First-principles data

When the reaction Ru(C2H5)F4* → Ru(C2H4)F4* + H* on Al/Ru-terminated RuAl(110) is calculated with harmonic transition-state theory on rev-vdW-DF2 (remark: this method missed its lab check on barriers), the log10 of the forward rate constant in s⁻¹ (200 °C) is 2.9, the log10 of the forward rate constant in s⁻¹ (300 °C) is 4.6, the log10 of the forward rate constant in s⁻¹ (400 °C) is 5.8 and the log10 of the backward rate constant in s⁻¹ (300 °C, per site at unit coverages) is 0.8.